Calculated properties

| Crystal | Symmetry | System | Method | Result |
|---|---|---|---|---|
| HfNb₄ | R-3m, #166 | cell parameters taken from TiNb₄ | r²SCAN | DOS within ~0.2 eV of EF 1.288 states/eV per atom |
| SrNiCuSi | P6₃mc, #186 | - | MGGAC | DOS within ~0.2 eV of EF 0.426 states/eV per atom |
| TiMo₄ | R-3m, #166 | - | PBEsol+SOC | DOS within ~0.2 eV of EF 0.540 states/eV per atom |
| AgCu₂Al | Ama2, #40 | - | SCAN | DOS within ~0.2 eV of EF 0.295 states/eV per atom |
| Pd₂CuSn₄ | R-3m, #166 | +5.4% shear deformation between [0001] and [1-100] | HSE | DOS within ~0.2 eV of EF 0.294 states/eV per atom; strain energy per atom 7.644 meV atom⁻¹; tangential stress 2.110 GPa |
| PtSi | Pm-3m, #221 | - | GGA-PBEsol | DOS within ~0.2 eV of EF 0.323 states/eV per atom; mean Fermi speed 10.31 10⁵ m/s |
| BaAg₄Sb₂ | R-3m, #166 | - | HSE | DOS within ~0.2 eV of EF 0.102 states/eV per atom; G_Hill 17.35 GPa; VRH-averaged elastic modulus E 46.83 GPa; C11 106.4 GPa; C12 43.57 GPa; C13 24.10 GPa |
| Y₃Mg₂In | P4/mmm, #123 | cell parameters taken from Y₃Ag₂In | MN15-L | DOS within ~0.2 eV of EF 0.913 states/eV per atom |
| CeAu₂Al | Fm-3m, #225 | - | r²SCAN | DOS within ~0.2 eV of EF 0.772 states/eV per atom; spin polarization near the Fermi level 38.92 %; maximum site-projected spin moment 0.842 μB |
| PtIr | Pmmn, #59 | - | SCAN | DOS within ~0.2 eV of EF 0.949 states/eV per atom; mean Fermi speed 4.599 10⁵ m/s |
| Ta₂ZrSi₆ | C222, #21 | - | MS-B86bl | DOS within ~0.2 eV of EF 0.210 states/eV per atom |
| NiCuZnAl | F-43m | on the lattice of PdCuZnAl | r2SCAN+rVV10 | DOS within ~0.2 eV of EF 0.346 states/eV per atom; mean Fermi speed 9.134 10⁵ m/s; maximum site-projected spin moment 0.000 μB |
| AgAuSn | I4mm, #107 | - | GGA-PBEsol | DOS within ~0.2 eV of EF 0.269 states/eV per atom; mean Fermi speed 10.76 10⁵ m/s; G_Hill 21.22 GPa; VRH-averaged elastic modulus E 59.49 GPa; directionally averaged bare plasma frequency 6.930 eV; Drude plasma frequency for light polarized in the basal plane 7.564 eV |
| BaAu₂Sn₂ | I4/mmm, #139 | - | r²SCAN | DOS within ~0.2 eV of EF 0.427 states/eV per atom |
| ZrMoN2 | Amm2 | - | mTASK | DOS within ~0.2 eV of EF 0.223 states/eV per atom |
| WNi₂ | Immm, #71 | (001) biaxial strain, ε = -2% | WC | DOS within ~0.2 eV of EF 0.590 states/eV per atom; mean Fermi speed 4.121 10⁵ m/s |